Q: What does SevenNet-l3i5+D3(BJ) (machine-learned potential) give for F substituting for O (next to 6 Zn) in MgZn3O4 in R-3m (1 in 16)?
A: The substitution energy is 0.46 eV.

Q: What does GGA-PBEsol give for Te-site Cl in cinnabar-type HgTe ((0001)-oriented, in-plane biaxial strain of +2.25%, 1 of 12 sites doped) (remark: doubtful)?
A: The substitution energy is -0.31 eV.

Task: estimate the optB86b-vdW result for Na-site Li in NaHF<sub>2</sub> in R-3m, rhombohedral (1-in-8 replacement) (remark: doubtful: it includes the strain energy of another functional's geometry).
Answer: substitution energy -0.14 eV

Q: What does PBE+D3 give for Ga-site Cd in GaIn<sub>3</sub>Se<sub>2</sub>S<sub>2</sub> in P3m1, trigonal ((0001)-oriented, in-plane biaxial strain of -3%, 1 of 4 sites doped) (remark: doubtful: it includes the strain energy of another functional's geometry)?
A: The substitution energy is 1.13 eV.

Q: What does GGA-PBEsol give for Al-site Cd (site 1 of 2) in Al<sub>2</sub>Ga<sub>2</sub>AsSb<sub>3</sub> in R3m, rhombohedral (1-in-8 replacement)?
A: The substitution energy is 0.71 eV.

Q: What does GGA-PBEsol give for Co-site Ir (next to 3 Co, 5 Fe and 4 Mn) in Co<sub>2</sub>Fe<sub>2</sub>Mn in Imm2, orthorhombic (1-in-14 replacement) (remark: doubtful)?
A: The substitution energy is -0.28 eV.

Task: estimate the SevenNet-l3i5+D3(BJ) (machine-learned potential) result for Te-site Sb (site 2 of 3) in W<sub>4</sub>Se<sub>5</sub>Te<sub>3</sub> in P3m1, trigonal (1-in-9 replacement).
Answer: substitution energy 0.42 eV

Q: What does MACE-MPA-0 (machine-learned potential) give for C-site N in Si<sub>4</sub>CGe<sub>3</sub> in P1, triclinic (1-in-4 replacement)?
A: The substitution energy is -1.44 eV.